Calculated properties

Formula & Case & Method & Distance from the Sc atom to its nearest neighbour, C (charge 0) [Å] & Displacement of the Sc atom from the lattice site (charge 0) [Å] \\
\hline
zinc-blende SiC & Sc(Si) defect & r2SCAN & 2.11 & 0.10 \\